At the DFT-PBEsol level, Ag8Mn (space group I4/mmm) shows a volume of 16 Å³/atom.
According to mBEEF, Zr2Hf4SeS (space group Amm2) has a volume of 19 Å³/atom.